| Compound | Space group | Case | Theory | Result |
|---|---|---|---|---|
| NiPtSi8Ti6 | Pm | neutral titanium vacancy (VTi) (site 3 of 6), relative to the pure elements, supercell of 32 atoms | PET-MAD-S 1.6 (machine-learned potential) | defect formation enthalpy ΔHf 2.73 eV |
| Ca6TiO8 | Fm-3m | neutral O vacancy (5-fold site), 30-atom cell, from the pure elements | r²SCAN | defect formation enthalpy ΔHf 6.91 eV |
| CSc4Sn2 (001) surface | I4/mmm | 14.8 Å thin film | HSE06 | E_vac − E_CBM 3.50 eV |
| CoNi2Si5V (100) surface | Imm2 | 3.8 Å thin film | r2SCAN+rVV10 | surface energy 2.04 J m⁻² |
| K2UF6 | P-62m | Ca substituting for K, 16.7% Ca | r2SCAN-L | total spin moment ms of the cell 7 μ_B; maximum atom-resolved spin moment 2.286 μ_B |
| MoS3SeV | P1 | antimony substituting for molybdenum (Sb_Mo) (next to 4 S and 2 Se), 1/4 substitution | TASK | density of states N(E) averaged over approximately EF ± 0.4 eV 0.448 states/eV per atom |
| AuC2Nb4Zn | P-6m2 | neutral niobium vacancy (VNb) (site 2 of 2), relative to the pure elements, supercell of 32 atoms | PET-MAD-S 1.6 (machine-learned potential) | defect formation enthalpy ΔHf 3.29 eV |
| GeMnNa2O4 | Pc | copper substituting for manganese (CuMn), 1/4 substitution | PBEsol | total spin moment ms of the cell 14 μ_B; maximum atom-resolved spin moment 3.904 μ_B |